| crystal | symmetry | theory | remark | magnetic moment [Bohr magnetons per atom] |
|---|---|---|---|---|
| Ta$_2$Co$_2$GaSb | Pmc2$_1$, no. 26 | r2SCAN+rVV10 | the magnetic order is undecided | 0.32 |
| Li3TaSe4 | C2/c | r2SCAN+rVV10 | - | 0.00 |
| LiNbIrAl | F-43m, no. 216 | r2SCAN+rVV10 | - | 0.00 |
| Cu$_6$PtO$_8$ | C2/m, no. 12 | r²SCAN | - | 0.01 |
| Sc2V3C4 | I4/m | r²SCAN | - | 0.00 |
| ordered CdIn$_{1.25}$Ga$_{0.75}$S$_4$ | R-3m, no. 166 | r²SCAN | - | 0.00 |
| Cu3Te4 | P-42m | r2SCAN+rVV10 | - | 0.00 |
| Li2CaLuMgGaN4 | P21/m | r²SCAN | - | 0.00 |
| ReOs3Ir3H6 | P63/m | r²SCAN | - | 0.00 |
| CoSn-type PtTl | - | r²SCAN | - | 0.00 |
| Li$_2$NdCuOSeS | Pmmn, no. 59 | r2SCAN+rVV10 | 4f moments left out | 0.00 |
| Pd$_2$AlGe | P2$_1$/m, no. 11 | r²SCAN | - | 0.00 |
| Ac$_3$AlN | Pm-3m, no. 221 | r²SCAN | - | 0.00 |
| WOsSi | F-43m, no. 216 | r²SCAN | - | 0.00 |
| KNi2O4 | R-3m | r2SCAN+U | - | 0.00 |
| TiNi$_{14}$Al | P4/mmm, no. 123 | r²SCAN | - | 0.42 |
| Mg$_3$FeO$_4$ | Pm-3m, no. 221 | HSE06 | the magnetic order is undecided | 0.00 |
| In$_{12}$Ga$_4$BiP$_{15}$ | P-4m2, no. 115 | r²SCAN | - | 0.00 |
| YSbI$_6$ | R3, no. 146 | r2SCAN+rVV10 | - | 0.00 |
| Zn$_2$SiO$_4$-II | - | r²SCAN | - | 0.00 |
| KSrSiTe$_3$ | Cmcm, no. 63 | r²SCAN | - | 0.00 |
| 1T-VS$_2$ | P-3m1, no. 164 | r²SCAN | the magnetic order is undecided | 0.33 |
| RhTc$_2$O$_6$ | P-31m, no. 162 | r²SCAN | - | 0.00 |
| Cu$_2$Cd$_2$Zn$_2$GeS$_7$ | Imm2, no. 44 | r²SCAN | - | 0.00 |